Computed values

formula; case; method; remark; energy change per molecule added on taking the packing density from 2.53 to 3.79 per nm² (negative if energy is released) [eV]
bare monoclinic HfO2(001); ordered monolayer of the carboxylic acid C9H18O2 (R-COOH → RCOO* + H*, R = octyl, H* on a surface anion); BEEF-vdW on rev-vdW-DF2 geometries; "not checked against measurements; a small difference, which magnifies errors; at one density or more, includes a rearrangement of the surface"; -1.6